## HgCdSe₂ (mercury cadmium selenide), (112̄0)-cut slab, ≈9 Å thick, Se → S substitution at the outermost Se sites
PBE results
remark: doubtful
dNN between a substituted site and the rest of the film: 2.435 Å

## Ca2N, (11-20) film, about 9 Å thick, with Ba for the outermost Ca
PBEsol results
remark: doubtful
dNN between a substituted site and the rest of the film: 2.400 Å

## Sb, (10-11) film, about 11 Å thick, with Bi for the outermost Sb
PBE results
remark: doubtful: a label or description may not fit the structure that was computed
dNN between a substituted site and the rest of the film: 3.024 Å

## Ta-V compound TaV₄, (110)-cut slab, ~8 Å slab cut parallel to {321} of the cubic parent structure, with Ti occupying the outermost V sites
PBE results
remark: doubtful
dNN between a substituted site and the rest of the film: 2.485 Å

## WMo, (001) film, about 13 Å thick ({110} on the underlying cubic axes), with Ta for the outermost Mo
PBEsol results
remark: doubtful: the result may have an error that comes from the set-up or the analysis
dNN between a substituted site and the rest of the film: 2.724 Å

## As3 Nb2 P1, (010)-cut slab, ~8 Å thick, indexed on the ordered crystal's axes, outermost As replaced by Bi
PBEsol results
remark: doubtful: the cells may differ in a second way, such as a distortion that only some of them made, so their differences needn't come from the stated change
dNN between a substituted site and the rest of the film: 2.674 Å